Simulation summary

Crystal; Symmetry; Case; Method; Result
PdMoTe4; P-3m1; at 0.5 GPa; DFT (r2SCAN); DOS near E_F (about ±0.2 eV) 0.560 states/eV per atom
ordered GeS₀.₂₅Se₀.₆₂₅Te₀.₁₂₅; Pm; uniaxial strain ε = +1% along [100]; rev-vdW-DF2; "unit cell dimension a 8.845 angstrom; cell parameter along the b axis 3.877 angstrom; cell length c 11.05 angstrom; ρ_calc 5.119 g/cm^3; avg. NN distance r_NN 2.551 angstrom; d_min(Te–first shell) 2.753 angstrom"